When Ho2O2Se(0001) on a CuAlSe2(101) substrate is calculated with r2SCAN+rVV10 with HSE06 band edges (remark: 4f levels left out), the Ev(Ho2O2Se) - Ev(CuAlSe2) is -0.288 eV and the Ec(Ho2O2Se) - Ec(CuAlSe2) is 0.365 eV.
When RbCaF3(110) on a TlBiTe2(10-14) substrate is calculated with r2SCAN+rVV10 with HSE06 band edges, the Ev(RbCaF3) - Ev(TlBiTe2) is -5.13 eV and the Ec(RbCaF3) - Ec(TlBiTe2) is 3.39 eV.
When KPrO2(0001) on a Rb2PbCl6(111) substrate is calculated with r2SCAN+rVV10 with HSE06 band edges (remark: 4f levels left out), the Ev(KPrO2) - Ev(Rb2PbCl6) is 1.40 eV and the Ec(KPrO2) - Ec(Rb2PbCl6) is 4.15 eV.
We ran r2SCAN+rVV10 with HSE06 band edges on BaAl2O4(0001) on a KCl(100) substrate and found that its Ev(BaAl2O4) - Ev(KCl) is 0.759 eV and its Ec(BaAl2O4) - Ec(KCl) is -0.200 eV.
We ran r2SCAN+rVV10 with HSE06 band edges on P63mc AlN(10-10) on I4/mmm Ba2HfS4(001) and found that its Ev(AlN) - Ev(Ba2HfS4) is -0.00393 eV and its Ec(AlN) - Ec(Ba2HfS4) is 4.02 eV.
We ran r2SCAN+rVV10 with HSE06 band edges on NaHoS2(10-14) on a cubic La2O3(110) substrate (remark: 4f levels left out) and found that its Ev(NaHoS2) - Ev(La2O3) is 1.55 eV and its Ec(NaHoS2) - Ec(La2O3) is -0.253 eV.
When hexagonal CdS(0001)A on a PbS(111) substrate is calculated with r2SCAN+rVV10 with HSE06 band edges, the Ev(CdS) - Ev(PbS) is -1.57 eV and the Ec(CdS) - Ec(PbS) is 0.176 eV.
We ran r2SCAN+rVV10 with HSE06 band edges on CdZnTe2(100) [zincblende (110)] on an AlAs(110) substrate and found that its Ev(CdZnTe2) - Ev(AlAs) is 0.370 eV and its Ec(CdZnTe2) - Ec(AlAs) is -0.0803 eV.
We ran r2SCAN+rVV10 with HSE06 band edges on CaPtO3(110) on a Gd2O3(110) substrate (remark: 4f levels left out) and found that its Ev(CaPtO3) - Ev(Gd2O3) is 0.966 eV and its Ec(CaPtO3) - Ec(Gd2O3) is -1.32 eV.
We ran r2SCAN+rVV10 with HSE06 band edges on Gd3NbO7(010) on a PbTe(100) substrate (remark: 4f levels left out) and found that its Ev(Gd3NbO7) - Ev(PbTe) is -1.81 eV and its Ec(Gd3NbO7) - Ec(PbTe) is 2.06 eV.
When P63mc CdSe(10-10) on Fm-3m ZrO2(111) is calculated with r2SCAN+rVV10 with HSE06 band edges, the Ev(CdSe) - Ev(ZrO2) is 2.37 eV and the Ec(CdSe) - Ec(ZrO2) is -1.16 eV.
When Ba3As2O8(01-12) on an AgCuS(110) substrate, fit 2 is calculated with r2SCAN+rVV10 with HSE06 band edges, the Ev(Ba3As2O8) - Ev(AgCuS) is -3.20 eV and the Ec(Ba3As2O8) - Ec(AgCuS) is 1.95 eV.
When Pnma LaRhO3(001) on F-43m GaAs(110) is calculated with r2SCAN+rVV10 with HSE06 band edges, the Ev(LaRhO3) - Ev(GaAs) is -0.892 eV and the Ec(LaRhO3) - Ec(GaAs) is -0.0518 eV.
When F-43m ZnTe(110) on I41/amd TiO2(101) is calculated with r2SCAN+rVV10 with HSE06 band edges, the Ev(ZnTe) - Ev(TiO2) is 2.89 eV and the Ec(ZnTe) - Ec(TiO2) is 1.33 eV.
When P-4m2 InGaAs2(100) [zincblende (110)] on Fd-3m Ge(110) is calculated with r2SCAN+rVV10 with HSE06 band edges, the Ev(InGaAs2) - Ev(Ge) is -0.444 eV and the Ec(InGaAs2) - Ec(Ge) is -0.556 eV.
We ran r2SCAN+rVV10 with HSE06 band edges on BaF2(111) on a CaF2(111) substrate and found that its Ev(BaF2) - Ev(CaF2) is 0.425 eV and its Ec(BaF2) - Ec(CaF2) is -0.232 eV.
When cubic ZnS(111)B on a CaF2(111) substrate, fit 4 is calculated with r2SCAN+rVV10 with HSE06 band edges, the Ev(ZnS) - Ev(CaF2) is 3.23 eV and the Ec(ZnS) - Ec(CaF2) is -2.85 eV.
When InP(110) on a Bi2O2Te(103) substrate is calculated with r2SCAN+rVV10 with HSE06 band edges, the Ev(InP) - Ev(Bi2O2Te) is -0.382 eV and the Ec(InP) - Ec(Bi2O2Te) is 0.798 eV.
When Ca3SiO(110) on an YOF(0001) substrate is calculated with r2SCAN+rVV10 with HSE06 band edges, the Ev(Ca3SiO) - Ev(YOF) is 5.65 eV and the Ec(Ca3SiO) - Ec(YOF) is -0.455 eV.
We ran r2SCAN+rVV10 with HSE06 band edges on Cu2MgSiS4(010) on a tetragonal ZrO2(101) substrate and found that its Ev(Cu2MgSiS4) - Ev(ZrO2) is 3.23 eV and its Ec(Cu2MgSiS4) - Ec(ZrO2) is 0.642 eV.
When I4/m CsAgO(110) on Fm-3m CaSe(100) is calculated with r2SCAN+rVV10 with HSE06 band edges, the Ev(CsAgO) - Ev(CaSe) is -0.394 eV and the Ec(CsAgO) - Ec(CaSe) is -0.507 eV.
We ran r2SCAN+rVV10 with HSE06 band edges on monoclinic Al2O3(100) on a CaTe(100) substrate and found that its Ev(Al2O3) - Ev(CaTe) is -3.59 eV and its Ec(Al2O3) - Ec(CaTe) is 1.03 eV.
When R-3m KDyS2(10-14) on Pm-3m BaSnO3(100) is calculated with r2SCAN+rVV10 with HSE06 band edges (remark: 4f levels left out), the Ev(KDyS2) - Ev(BaSnO3) is 1.93 eV and the Ec(KDyS2) - Ec(BaSnO3) is 2.50 eV.
We ran r2SCAN+rVV10 with HSE06 band edges on TlSbTe2(10-14) on a BaZrO3(110) substrate and found that its Ev(TlSbTe2) - Ev(BaZrO3) is 2.87 eV and its Ec(TlSbTe2) - Ec(BaZrO3) is -1.70 eV.
We ran r2SCAN+rVV10 with HSE06 band edges on GaSb(110) on a cubic LaAlO3(110) substrate and found that its Ev(GaSb) - Ev(LaAlO3) is 3.73 eV and its Ec(GaSb) - Ec(LaAlO3) is -0.528 eV.
We ran r2SCAN+rVV10 with HSE06 band edges on BaSi2O5(100) on a rhombohedral Al2O3(01-12) substrate and found that its Ev(BaSi2O5) - Ev(Al2O3) is -1.17 eV and its Ec(BaSi2O5) - Ec(Al2O3) is -2.68 eV.
When InSb(110) on a CaPtF6(01-12) substrate is calculated with r2SCAN+rVV10 with HSE06 band edges, the Ev(InSb) - Ev(CaPtF6) is 4.01 eV and the Ec(InSb) - Ec(CaPtF6) is -0.422 eV.
We ran r2SCAN+rVV10 with HSE06 band edges on CsHgF3(110) on a SrTiO3(110) substrate and found that its Ev(CsHgF3) - Ev(SrTiO3) is -0.617 eV and its Ec(CsHgF3) - Ec(SrTiO3) is -1.62 eV.
We ran r2SCAN+rVV10 with HSE06 band edges on Hg2GeSe4(001) on an Y3Al5O12(100) substrate and found that its Ev(Hg2GeSe4) - Ev(Y3Al5O12) is 2.38 eV and its Ec(Hg2GeSe4) - Ec(Y3Al5O12) is -2.74 eV.
When MgH2(100) on a ZnSe2(100) substrate is calculated with r2SCAN+rVV10 with HSE06 band edges, the Ev(MgH2) - Ev(ZnSe2) is -2.72 eV and the Ec(MgH2) - Ec(ZnSe2) is 0.502 eV.
We ran r2SCAN+rVV10 with HSE06 band edges on PaCl5(110) on a Si(111) substrate and found that its Ev(PaCl5) - Ev(Si) is -2.32 eV and its Ec(PaCl5) - Ec(Si) is 0.0685 eV.
We ran r2SCAN+rVV10 with HSE06 band edges on CaZrO3(001) on a PbTe(110) substrate, fit 2 and found that its Ev(CaZrO3) - Ev(PbTe) is -2.81 eV and its Ec(CaZrO3) - Ec(PbTe) is 2.44 eV.